According to r2SCAN, TaVP in Pnma has an elastic constant (C11) of 390 GPa, an elastic constant (C12) of 211 GPa, an elastic constant (C13) of 134 GPa, an elastic constant (C22) of 352 GPa, an elastic constant (C23) of 157 GPa and an elastic constant (C33) of 422 GPa.